r²SCAN on HSE06 geometries run on cubic InP (F-43m), In_P center, charge -1, spin 1/2, about Cs symmetry, nucleus: P with 4 In at 2.54 to 2.61 Å, 4.14 Å from the atom with the most spin, mean of 2 alike finished: net spin on the atom (in its Voronoi cell) = 0.047 electrons
r²SCAN on HSE06 geometries run on zinc-blende GaP (F-43m), Sb on Ga's site, charge -1, spin 1/2, about C3v symmetry, nucleus: P with 4 Ga at 2.34 to 2.36 Å, 5.51 Å from the atom with the most spin, mean of 3 alike finished: net spin on the atom (in its Voronoi cell) = 0.010 electrons
r²SCAN on HSE06 geometries run on wurtzite ZnO, (In_Zn + Ag_Zn) complex, charge +1, spin 1/2, about C1 symmetry, nucleus: Zn with 4 O at 1.95 to 1.99 Å, 3.05 Å from the atom with the most spin finished: net spin on the atom (in its Voronoi cell) = 0.008 electrons
PBEsol on HSE06 geometries run on diamond cubic Si (Fd-3m), (Se_Si + B_Si) complex, charge 0, spin 1/2, about Cs symmetry, nucleus: Si with 3 Si at 2.34 to 2.35 Å and 1 Se at 2.51 Å, 4.02 Å from the atom with the most spin (remark: probably depends on the cell's size) finished: net spin on the atom (in its Voronoi cell) = 0.080 electrons